Calculated properties

The (110) surface of zinc-blende GaSb in F-43m (8.8 Å film) was studied in revPBE, where its IP equals 4.3 eV. When it is measured, the ionisation energy is 4.79 eV (single crystal, (110) face, 1x1 surface).
A two-dimensional crystal of ordered InTe<sub>0.5</sub>Se<sub>0.5</sub> in #156 (3L) was studied in r²SCAN (remark: doubtful), where its IP equals 5.5 eV.
A (110) slab of gamma-CuBr (film thickness 4.0 Å) was studied in r²SCAN, where its IP equals 4.8 eV.
Within HSE06+D3(BJ), a (110) slab of NaCl-type SrTe (film thickness 4.7 Å) is found to have an IP of 5.1 eV.
A (10-10) slab of MgLiP in #189 (film thickness 11.3 Å) was studied in RPBE, where its IP equals 3.7 eV.
A (110) slab of B3 AlP (film thickness 15.6 Å) was studied in TPSS, where its IP equals 5.8 eV.
A (010) slab of Al<sub>3</sub>PAs<sub>2</sub> in #9 (film thickness 17.9 Å) was studied in SCAN, where its IP equals 5.7 eV.
A (010) slab of ordered Ta<sub>0.5</sub>Nb<sub>0.5</sub>As in #44 (film thickness 3.4 Å) was studied in GGA-PBEsol, where its IP equals 5.0 eV.
Within rev-vdW-DF2, a sheet of WMo2S3Se3 in Cm (2 layers) (remark: doubtful) is found to have an IP of 5.5 eV.
Within LDA, a two-dimensional crystal of 1T-HfSe<sub>2</sub> (2L) is found to have an IP of 5.6 eV.
Within PBE+D3(BJ), a sheet of Sn4S7Se in Cm (2 layers) (remark: doubtful) is found to have an IP of 6.4 eV.
Within HSE06@PBE, a (111) slab of vacancy-ordered double perovskite Cs<sub>2</sub>SnBr<sub>6</sub> in #225 (film thickness 18.7 Å) is found to have an IP of 7.1 eV.